First-principles data

With r2SCAN, we obtain for ordered AlAs₀.₅P₀.₅ (space group No. 115) a lattice thermal conductivity along a at 300 K by the Boltzmann equation in r2SCAN of 69.32 W/(m K), a lattice thermal conductivity along b at 300 K by the Boltzmann equation in r2SCAN of 69.32 W/(m K), a lattice thermal conductivity along c at 300 K by the Boltzmann equation in r2SCAN of 53.99 W/(m K), a free path beyond which half of the heat is carried at 300 K by the Boltzmann equation in r2SCAN of 427.4 nm, a mean lattice thermal conductivity with one isotope of each element at 300 K by the Boltzmann equation in r2SCAN of 64.21 W/(m K) and a share of the heat-carrying phonons' scattering that is by four-phonon collisions at 300 K by the Boltzmann equation in r2SCAN of 7.5 %. Calculations on Pt₅ZnAs (space group No. 123) with G₀W₀@r2SCAN yield a lifetime of electrons at 2 eV by G0W0 of 10.9 fs, an inelastic mean free path of electrons at 2 eV by G0W0 of 9.1 nm, an inelastic mean free path of electrons at 5 eV by G0W0 of 2.57 nm, a lifetime of holes at 2 eV by G0W0 of 4.9 fs and an inelastic mean free path of holes at 2 eV by G0W0 of 1.3 nm. With r2SCAN, we obtain for the (331) Rh₂HfSi surface (space group No. 225) (remark: perhaps lowered by a distortion) a surface energy of 1.35 J/m2. With r2SCAN+rVV10, we obtain for MgSnP2 (space group I-42d) a lattice thermal conductivity along a at 300 K by the Boltzmann equation in r2SCAN of 17.92 W/(m K), a lattice thermal conductivity along b at 300 K by the Boltzmann equation in r2SCAN of 17.92 W/(m K), a lattice thermal conductivity along c at 300 K by the Boltzmann equation in r2SCAN of 20.27 W/(m K), a free path beyond which half of the heat is carried at 300 K by the Boltzmann equation in r2SCAN of 240.9 nm, a mean lattice thermal conductivity with one isotope of each element at 300 K by the Boltzmann equation in r2SCAN of 19.73 W/(m K) and a share of the heat-carrying phonons' scattering that is by four-phonon collisions in r2SCAN with dispersion forces at 300 K of 8.2 %. Calculations on orthorhombic distrontium silicide (space group No. 62) with HSEsol yield a theoretical least direct gap of 0.74 eV, a theoretical band gap with spin-orbit coupling of 0.74 eV, a density of 3.48 g/cm³ and an energy above competing phases of -28 meV/atom. Calculations on RbAu₃Ga₂ (space group No. 62) with r2SCAN yield a net magnetic moment of 0.00 μB/atom. Calculations on Rb₄V₂O₇ (space group No. 12) (gap: own, wavelength: 589, thickness: 300) with r2SCAN+U yield a theoretical height of the onset of absorption above the band gap of 0.04 eV, a theoretical Kane energy of the transition across the least direct gap of 0.45 eV, a refractive index at 589 nm of 1.89 and a birefringence at 589 nm of 0.120. With r2SCAN, we obtain for the (101̄1) Ac₃Pt₈Au surface (space group No. 160) a surface energy of 1.32 J/m2.